Calculated properties

Y₆Mg₂₃Sn (Fm3̄m, cubic) by r²SCAN -> formation energy -0.14 eV/atom
RbTl₂HoBr₆ (R3, rhombohedral) by r²SCAN+rVV10 shifted to the HSE06 gap -> refractive index at 589 nm (across c) 1.95, refractive index at 589 nm (along c) 1.91
Tl₂Ce₂MnS₆ (C2/m, monoclinic) by r²SCAN+rVV10 -> electron mass (along b) 48 m_e
PbMgNiF₆ (P3̄1c, trigonal) by r²SCAN+U -> mean Bader basin volume (Pb) 22.1 Å³, mean Bader basin volume (Mg) 4.5 Å³, mean Bader basin volume (Ni) 8.8 Å³, mean Bader basin volume (F) 15.1 Å³